Hg6SSe5 (Cm) was studied in r2SCAN meta-GGA, where its mean bond length between the Hg site and its 4 nearest neighbours equals 2.664 Å.

Within DFT (PBEsol), CdHg3Se2Te2 (Pm) is found to have a mean bond length between the Hg site and its 4 nearest neighbours of 2.747 Å.

Hg3Zn5O8 (Pm) was studied in DFT (PBE), where its mean bond length between the Hg site and its 4 nearest neighbours equals 2.288 Å.